- normal As–As bond in the vicinity of the In0.5Ga0.5As(001)/Al2O3 interface (In0.5Ga0.5As with As termination), 1.2 Å into the In0.5Ga0.5As from interface 1, the upper As-terminated (001) face of In0.5Ga0.5As against Al2O3, total charge 0, reaction: among the atoms of As-As + H2O, a step that breaks As-Al and O-H and forms As-H: HISS + transition-state theory with a kT/h prefactor (remark: one path at one site in one model; a more direct path may be much lower; not checked against measurements) log10 of the zero-point-corrected forward rate per second (at 125 °C) 8.1, log10 of the zero-point-corrected forward rate per second (at 400 °C) 10.3, log10 of the zero-point-corrected reverse rate per second (at 125 °C) 0.2, log10 of the zero-point-corrected reverse rate per second (at 400 °C) 5.6